Computed values

Formula & System & Theory & Breaking Mo-Cl bond distance at the TS [Å] & Rigid-slab imaginary frequency at the first-order saddle point, given as a positive number [cm⁻¹] & Q$_{ads}$^TS (Bader, net) [e] & ZPE(TS) − ZPE(reactant state) [eV] \\
\hline
MoCl$_4$* → MoCl$_3$* + Cl* on Mo(110) precovered with 14.3 Zn/nm² & supercell area of 1.12 nm² & rev-vdW-DF2 & 3.21 & 56 & -1.11 & -0.01 \\
dissociation of adsorbed MoO(NH)Cl$_3$ into adsorbed MoO(NH)Cl$_2$ and Cl on Mo/N-terminated β-Mo$_2$N(001) & - & rev-vdW-DF2 & 3.12 & 71 & -1.69 & -0.01 \\